Simulation summary

YThAu$_{2}$InSn in P$\bar{4}$m2, No. 115 by r²SCAN => crystal density 9.99 g/cm3, formation energy ΔE$_{cp}$ relative to the most competing phases 6 meV per atom, cohesive energy per atom 4.60 eV per atom
LaNbO in P4/nmm, No. 129 by r²SCAN => V/N 17.5 A^3/atom
MnRu3 in Pmmn by r²SCAN => E$_{f}$ -0.01 eV per atom
C5H4 in P21/m, (001) surface by r²SCAN+rVV10 => valence band maximum below the vacuum level 4.59 eV
V$_{3}$Cu$_{4}$ in I4/mmm, No. 139 by r²SCAN => E$_{f}$ 0.03 eV per atom
(01$\bar{1}$4)-oriented Rb$_{2}$KI$_{2}$ surface in P3m1, No. 156 by r²SCAN+rVV10 => surface energy 0.14 J m-2
Co3Cu5Be2 in P4/mmm by r²SCAN => E$_{f}$ -0.02 eV per atom
PtIn$_{2}$Te$_{5}$ in R3m, No. 160 by r²SCAN+rVV10 => E$_{f}$ -0.36 eV per atom
WRe$_{4}$OsC$_{3}$ in P6$_{3}$mc, No. 186 by HSE06 => calculated electronic band gap 0.00 eV
GeNb$_{2}$O$_{5}$ in P$\bar{1}$, No. 2 by r²SCAN => V/N 11.7 A^3/atom
MgRu$_{2}$Te$_{5}$ in Pca2$_{1}$, No. 29 by r²SCAN+rVV10 => crystal density 7.53 g/cm3, formation energy ΔE$_{cp}$ relative to the most competing phases 99 meV per atom, cohesive energy per atom 3.93 eV per atom
(11$\bar{2}$4)-oriented NiAs-type CrSe surface in P6$_{3}$/mmc, No. 194 by r²SCAN+rVV10 => work function 4.14 eV